At the ωB97M-V without VV10//ωB97X-D3(BJ) level, gaseous B(SH)3 (name: tris(sulfanyl)borane) (remark: not checked against measurements) shows an electronic contribution to the mean static polarizability of 11.7 Å^3.
According to ωB97M-V without VV10//ωB97X-D3(BJ), gaseous AlMe(OH) (name: hydroxo(methyl)aluminium) (remark: not checked against measurements) has an electronic contribution to the mean static polarizability of 8.73 Å^3.
According to ωB97M-V without VV10//ωB97X-D3(BJ), gaseous InH2(AsH3) (name: (arsine)dihydridoindium) (remark: not checked against measurements) has an electronic contribution to the mean static polarizability of 13.5 Å^3.
At the ωB97M-V without VV10//ωB97X-D3(BJ) level, gaseous ReF3 (name: rhenium trifluoride) (remark: not checked against measurements) shows an electronic contribution to the mean static polarizability of 6.10 Å^3.
According to ωB97M-V without VV10//ωB97X-D3(BJ), gaseous Ti(OtBu) (name: (tert-butoxo)titanium) (remark: not checked against measurements; a ground state's spin is unsure) has an electronic contribution to the mean static polarizability of 22.1 Å^3.
According to ωB97M-V without VV10//ωB97X-D3(BJ), gaseous Rh(PH3) (name: (phosphine)rhodium) (remark: not checked against measurements) has an electronic contribution to the mean static polarizability of 10.2 Å^3.
According to ωB97M-V without VV10//ωB97X-D3(BJ), gaseous GaCl(AsH3) (name: (arsine)chlorogallium) (remark: not checked against measurements) has an electronic contribution to the mean static polarizability of 12.9 Å^3.
At the ωB97M-V without VV10//ωB97X-D3(BJ) level, gaseous SiMe2(NMe2) (name: (dimethylamido)dimethylsilicon) (remark: not checked against measurements) shows an electronic contribution to the mean static polarizability of 14.5 Å^3.